Calculated properties

Task: estimate the DFT (r2SCAN) result for orthorhombic Ga2Au2AgMgY3 (Amm2).
Answer: nearest-neighbour Ag–Ga distance 2.72 Å, nearest-neighbour Mg–Ag distance 2.73 Å, nearest-neighbour Au–Ga distance 2.85 Å, nearest-neighbour Y–Ag distance 2.98 Å and nearest-neighbour Y–Au distance 2.99 Å

Task: estimate the r2SCAN+rVV10 result for monoclinic CeCs2I4Cl2 (C2/m).
Answer: nearest-neighbour Ce–Cl distance 2.59 Å, nearest-neighbour Ce–I distance 3.03 Å and nearest-neighbour Cs–Cl distance 3.51 Å

Q: What does r2SCAN+rVV10 give for Rb3PrNd2S6 (C2/m)?
A: The nearest-neighbour Nd–S distance is 2.86 Å, the nearest-neighbour Pr–S distance is 2.88 Å and the nearest-neighbour Rb–S distance is 3.32 Å.

Q: What does DFT (r2SCAN) give for tetragonal Au5SrBa4 (P4/mmm)?
A: The nearest-neighbour Sr–Au distance is 3.31 Å and the nearest-neighbour Ba–Au distance is 3.44 Å.

Q: What does DFT (r2SCAN) give for tetragonal Au4Cs5F (I4)?
A: The nearest-neighbour Cs–F distance is 2.89 Å and the nearest-neighbour Cs–Au distance is 3.51 Å.

Task: estimate the DFT (r2SCAN) result for monoclinic PtGe (C2/m).
Answer: nearest-neighbour Pt–Ge distance 2.47 Å

Q: What does DFT (r2SCAN) give for orthorhombic La2SiO4Te (Pbcm)?
A: The nearest-neighbour Si–O distance is 1.63 Å, the nearest-neighbour La–O distance is 2.51 Å and the nearest-neighbour La–Te distance is 3.24 Å.

Q: What does DFT (r2SCAN) give for hexagonal Al2Pd6P (P-62m)?
A: The nearest-neighbour Pd–P distance is 2.39 Å and the nearest-neighbour Pd–Al distance is 2.54 Å.